Simulation summary

We ran PET-OMAD-S (machine-learned potential) on the (100) surface of Sc2HfGe2 (P4/mbm) (7.1 Å film) and found that its surface energy is 1.83 J/m2.

We ran TM on a neutral Sb vacancy (4-fold site) in MgLa2Ni4Sb3 (P-4m2) (30-atom cell) and found that its density of states within about 0.4 eV of the Fermi level is 0.733 states/eV per atom.

When neutral antisite iridium on the scandium sublattice (Ir_Sc) (next to 4 Ir, 4 Pd and 6 Sc) in IrPd3Sc4 (P4/mmm) (periodic cell with 32 atoms) is calculated with DFT-r2SCAN, the density of states within about 0.4 eV of the Fermi level is 0.606 states/eV per atom.

When a neutral vacant bromine site (Va_Br) (site 3 of 3) in Br6Li2MnTl (P-1) (30-atom cell, μ_i = μ_i(pure element)) is calculated with DFT-r2SCAN, the formation energy is 0.80 eV.

We ran HISS on the (110) surface of Cs2Pd3S4 (Fmmm) (thickness t = 10.8 Å) (remark: doubtful: the run may have ended in a false, metastable or unconverged electronic or spin state) and found that its theoretical band gap is 0.00 eV.

When gallium at the germanium position (Ga_Ge) in a sheet of AlGeTe3 (substituted fraction x = 1/4) is calculated with DFT-r2SCAN, the lattice constant a is 4.060 Å, the lattice constant b is 6.917 Å, the height between the outermost atoms is 8.108 Å, the mean distance from the doped site to its 6 nearest neighbours is 2.866 Å and the change in area per atom is 0.159 %.

We ran r2SCAN+D3(BJ) on the (010) surface of SSc6Se5 (C2/m) (thickness t = 17.1 Å) and found that its density of states within about 0.2 eV of the Fermi level is 0.280 states/eV per atom.

When the (11-20) surface of CdPb2SeTe2 (P3m1) (thickness t = 4.4 Å) is calculated with WC, the theoretical smallest direct gap is 1.362 eV.

We ran DFT-HSE06 on a neutral vacant niobium site (Va_Nb) (site 1 of 2) in Nb6O (C2/m) (supercell size: 28 atoms, chemical potential limit: Nb-rich) (remark: doubtful: it includes the strain energy of another functional's geometry) and found that its formation energy is 3.76 eV.

When a (001) film of Hf2Sn (about 14 Å thick, with Zr for the outermost Hf) is calculated with DFT-PBEsol, the work function is 3.73 eV.

We ran PBEsol+DMFT on the (11-20) surface of CoFeSb2Ti2 (R3m) (thickness t = 6.2 Å) and found that its largest lasting moment of a d shell in the paramagnet is 1.331 μB, its largest instantaneous moment of a d shell is 2.061 μB and its mass enhancement of the quasiparticles is 2.053.

We ran rSCAN on the (010) surface of SSe2Sr3 (Immm) (thickness t = 12.3 Å) and found that its electron affinity is 2.07 eV.

We ran DFT-HSE06 on a neutral Al-on-Pt antisite (4-fold site) in La2Pt3Al4Sn (P-4m2) (30-atom cell) and found that its density of states within about 0.4 eV of the Fermi level is 0.435 states/eV per atom.

When the (11-20) surface of Hf6InN (R-3) (thickness t = 8.4 Å) is calculated with DFT-PBEsol, the density of states within about 0.2 eV of the Fermi level is 0.974 states/eV per atom.

When Cd2Pr (P6/mmm) is calculated with DFT-PBEsol, the density of states within about 0.2 eV of the Fermi level is 2.034 states/eV per atom, the mean Fermi velocity is 1.378 10⁵ m/s, the spin polarisation near the Fermi level is 79.24 % and the largest spin moment on one atom is 2.305 μB.

When arsenic at the selenium position (As_Se) (site 3 of 3) in a sheet of Pt3S2Se3Te (substituted fraction x = 1/9) is calculated with MGGAC (remark: doubtful), the work function is 5.71 eV.

We ran rev-vdW-DF2 on Ge10Mo4W (Fmmm) and found that its density of states within about 0.4 eV of the Fermi level is 0.257 states/eV per atom.

We ran r2SCAN+SOC on a neutral vacant tantalum site (Va_Ta) (6-fold site) in N3Ta2W (P3) (36-atom cell, μ_i = μ_i(pure element)) (remark: doubtful: it includes the strain energy of another functional's geometry) and found that its formation energy is 0.01 eV.

When a neutral Pt vacancy (10-fold site) in Pt5InBi (P4/mmm) (28-atom cell, from the pure elements) is calculated with OFR2 (remark: doubtful: it includes the strain energy of another functional's geometry), the formation energy is 0.72 eV.

We ran SG4 on a neutral vacant zirconium site (Va_Zr) (3-fold site) in O2ZnZr4 (P21/m) (periodic cell with 28 atoms) and found that its density of states within about 0.4 eV of the Fermi level is 0.488 states/eV per atom.

We ran DFT-PBEsol on a neutral vacant germanium site (Va_Ge) (site 1 of 4) in Ba3Ge4 (Cmmm) (supercell size: 28 atoms, chemical potential limit: Ba-rich) and found that its formation energy is 0.16 eV.

We ran DFT-r2SCAN on Fe2Mn5Ni3 (Cmmm) (remark: doubtful: this method may have relaxed the cell to another structure than the given one; without LO-TO splitting) and found that its highest zone-center phonon frequency is 324 cm-1.

We ran DFT-PBEsol on BiK8Na4P2Sb (Imm2) and found that its volume is 33.7 Å³/atom.

When neutral antisite gallium on the indium sublattice (Ga_In) in Al2GaInN4 (C2/m) (periodic cell with 32 atoms) is calculated with DFT-HSE06, the theoretical widest gap near the Fermi level is 3.295 eV and the theoretical gap between filled and empty levels is 3.295 eV.